{"compound": "Ca2TaO3", "space_group": "C2/m", "system": "on the lattice of Ca2VO3", "method": "hybrid DFT (HSE06)", "remark": "doubtful: a missing or small moment may come from starting with too little spin, or none", "electronic DOS in a window of about ±0.4 eV centered on the Fermi energy [states/eV per atom]": 0.229}
{"compound": "titanium copper nitride Ti₃CuN₂", "space_group": "P6₃/mmc", "method": "SG4", "electronic DOS in a window of about ±0.4 eV centered on the Fermi energy [states/eV per atom]": 0.637}
{"compound": "Rh8CuAu", "space_group": "P4/m", "method": "rMS-RPBEl", "electronic DOS in a window of about ±0.4 eV centered on the Fermi energy [states/eV per atom]": 1.292}
{"compound": "hafnium tantalum platinum sulfide HfTa₂Pt₂S₁₀", "space_group": "C2/m", "system": "-0.75% (100) biaxial strain", "method": "rVV10", "electronic DOS in a window of about ±0.4 eV centered on the Fermi energy [states/eV per atom]": 0.310, "strain energy per atom [meV per atom]": 0.818, "average of the two in-plane principal stresses (tension taken as positive) [GPa]": -0.907}
{"compound": "lanthanum cobalt nickel carbide LaCo₂NiC", "space_group": "P4/mmm", "method": "r²SCAN+rVV10", "electronic DOS in a window of about ±0.4 eV centered on the Fermi energy [states/eV per atom]": 0.678}
{"compound": "PdIn", "space_group": "Pm-3m", "method": "DFT (PBEsol)", "electronic DOS in a window of about ±0.4 eV centered on the Fermi energy [states/eV per atom]": 0.341}
{"compound": "Zr₈Pt₂AgAu intermetallic", "space_group": "I4/mmm", "method": "DFT (PBEsol)", "electronic DOS in a window of about ±0.4 eV centered on the Fermi energy [states/eV per atom]": 0.652}
{"compound": "lead nickel nitride Pb₂NiN₂", "space_group": "Fmmm", "method": "DFT (PBEsol)", "remark": "doubtful: it relaxed to a cell whose proportions differ from the given one's by over 8%", "electronic DOS in a window of about ±0.4 eV centered on the Fermi energy [states/eV per atom]": 0.712, "maximum phonon frequency at Γ (simulation cell) [cm⁻¹]": 658.9, "largest local magnetic moment (spin contribution) [μB]": 0.156}
{"compound": "ordered Pb₂ZnSe₂.₅Te₀.₅", "space_group": "P-3m1", "system": "lattice fixed to that of Pb₄Cd₂Se₅Te", "method": "DFT (LDA)", "electronic DOS in a window of about ±0.4 eV centered on the Fermi energy [states/eV per atom]": 0.110}
{"compound": "V4WRu", "space_group": "P4/mmm", "method": "rMS-RPBEl", "electronic DOS in a window of about ±0.4 eV centered on the Fermi energy [states/eV per atom]": 0.710}
{"compound": "CuAu₇Ag₂ intermetallic", "space_group": "C2", "method": "DFT (PBEsol)", "electronic DOS in a window of about ±0.4 eV centered on the Fermi energy [states/eV per atom]": 0.266, "VRH shear modulus G [GPa]": 29.58, "Hill-averaged Young's modulus [GPa]": 83.64, "maximum phonon frequency at Γ (simulation cell) [cm⁻¹]": 175.6, "ΔE_mix vs. Immm Au₄Ag and Immm Cu₄Ag [meV per atom]": -6.424, "Poisson's ratio (Voigt–Reuss–Hill average)": 0.414}
{"compound": "HfSn₂ intermetallic", "space_group": "I4/mcm", "method": "optB88-vdW", "electronic DOS in a window of about ±0.4 eV centered on the Fermi energy [states/eV per atom]": 0.550}
{"compound": "V2MoTe6", "space_group": "C2/m", "method": "optB86b-vdW", "electronic DOS in a window of about ±0.4 eV centered on the Fermi energy [states/eV per atom]": 0.547}
{"compound": "MnAl₂Pd₉ intermetallic", "space_group": "P-3m1", "method": "PBEsol+SOC", "electronic DOS in a window of about ±0.4 eV centered on the Fermi energy [states/eV per atom]": 0.800, "largest local magnetic moment (spin contribution) [μB]": 3.803, "largest magnitude of the atomic orbital moment μ_L [μB]": 0.012}
{"compound": "Sc2PdLi", "space_group": "Immm", "method": "DFT (r2SCAN)", "electronic DOS in a window of about ±0.4 eV centered on the Fermi energy [states/eV per atom]": 0.756, "maximum phonon frequency at Γ (simulation cell) [cm⁻¹]": 379.7}
{"compound": "hafnium germanide HfGe", "space_group": "Pnma", "method": "DFT (PBEsol)", "electronic DOS in a window of about ±0.4 eV centered on the Fermi energy [states/eV per atom]": 0.278}
{"compound": "TiAl₂ intermetallic", "space_group": "P6₃/mmc", "system": "lattice fixed to that of ScAl₂", "method": "HSEsol+SOC", "remark": "doubtful: the average over energy may be far from the value at the Fermi level itself, and can even change the other way", "electronic DOS in a window of about ±0.4 eV centered on the Fermi energy [states/eV per atom]": 0.329}
{"compound": "TaCo5", "space_group": "Cmmm", "method": "rVV10", "electronic DOS in a window of about ±0.4 eV centered on the Fermi energy [states/eV per atom]": 1.124, "spin polarisation of the electronic states near the Fermi level [%]": -36.24, "largest local magnetic moment (spin contribution) [μB]": 1.263}
{"compound": "NbW₂Mo₉ intermetallic", "space_group": "Immm", "method": "r²SCAN-L", "electronic DOS in a window of about ±0.4 eV centered on the Fermi energy [states/eV per atom]": 0.577}
{"compound": "SnCSi₆", "space_group": "Pmm2", "method": "HSEsol", "electronic DOS in a window of about ±0.4 eV centered on the Fermi energy [states/eV per atom]": 0.076, "VRH shear modulus G [GPa]": 65.17, "Hill-averaged Young's modulus [GPa]": 160.8, "maximum phonon frequency at Γ (simulation cell) [cm⁻¹]": 681.3, "ΔE_mix vs. Pmmn SnSi₃ and Pmmn CSi₃ [meV per atom]": 144.9, "Poisson's ratio (Voigt–Reuss–Hill average)": 0.234}
{"compound": "HfW2TiO8", "space_group": "Cmmm", "system": "on the lattice of HfZr2TiO8", "method": "DFT (LDA)", "electronic DOS in a window of about ±0.4 eV centered on the Fermi energy [states/eV per atom]": 0.502}
{"compound": "Pd₃PtAl₈ intermetallic", "space_group": "Pm-3m", "method": "hybrid DFT (HSE06)", "remark": "doubtful", "electronic DOS in a window of about ±0.4 eV centered on the Fermi energy [states/eV per atom]": 0.343}
{"compound": "ordered Mo₀.₅W₀.₅Ni₄", "space_group": "P4/m", "method": "DFT (LDA)", "electronic DOS in a window of about ±0.4 eV centered on the Fermi energy [states/eV per atom]": 1.011}
{"compound": "Sr2Au2InAg", "space_group": "P1", "method": "DFT (r2SCAN)", "electronic DOS in a window of about ±0.4 eV centered on the Fermi energy [states/eV per atom]": 0.504, "maximum phonon frequency at Γ (simulation cell) [cm⁻¹]": 145.3, "ΔE_mix vs. C2/m SrAuAg and C2/m SrAuIn [meV per atom]": 17.41}
{"compound": "niobium vanadium fluoride NbVF₆", "space_group": "I4/mmm", "system": "+4.5% (001) biaxial strain", "method": "DFT (PBEsol)", "electronic DOS in a window of about ±0.4 eV centered on the Fermi energy [states/eV per atom]": 0.479, "maximum phonon frequency at Γ (simulation cell) [cm⁻¹]": 551.7, "largest local magnetic moment (spin contribution) [μB]": 2.087, "strain energy per atom [meV per atom]": 43.99, "average of the two in-plane principal stresses (tension taken as positive) [GPa]": 8.800}
{"compound": "hafnium tantalum tungsten carbide HfTa₂W₃C₆", "space_group": "P4/mmm", "method": "r²SCAN+D3(BJ)-ATM", "electronic DOS in a window of about ±0.4 eV centered on the Fermi energy [states/eV per atom]": 0.372}
{"compound": "WS3", "space_group": "Pmma", "method": "DFT (PBEsol)", "remark": "doubtful", "electronic DOS in a window of about ±0.4 eV centered on the Fermi energy [states/eV per atom]": 0.287}
{"compound": "Co₄NiPtGa₆ intermetallic", "space_group": "I4/mmm", "system": "at 10 GPa", "method": "DFT (LDA)", "electronic DOS in a window of about ±0.4 eV centered on the Fermi energy [states/eV per atom]": 0.432}
{"compound": "SrLaPt₄ intermetallic", "space_group": "C2/m", "method": "HISS", "electronic DOS in a window of about ±0.4 eV centered on the Fermi energy [states/eV per atom]": 0.488}
{"compound": "BaZn₃Ga intermetallic", "space_group": "I4mm", "method": "OFR2", "electronic DOS in a window of about ±0.4 eV centered on the Fermi energy [states/eV per atom]": 0.549}
{"compound": "ordered Mg₂.₅Cd₀.₅Pt₂Au", "space_group": "I4/mmm", "system": "at 15 GPa", "method": "DFT (r2SCAN)", "remark": "doubtful", "electronic DOS in a window of about ±0.4 eV centered on the Fermi energy [states/eV per atom]": 0.214}
{"compound": "Fe3GaSi2", "space_group": "P6/mmm", "system": "-1.6% biaxial strain in the (0001) plane", "method": "hybrid DFT (HSE06)", "electronic DOS in a window of about ±0.4 eV centered on the Fermi energy [states/eV per atom]": 0.257, "maximum phonon frequency at Γ (simulation cell) [cm⁻¹]": 441.3, "largest local magnetic moment (spin contribution) [μB]": 2.558, "strain energy per atom [meV per atom]": 7.820, "average of the two in-plane principal stresses (tension taken as positive) [GPa]": -5.840}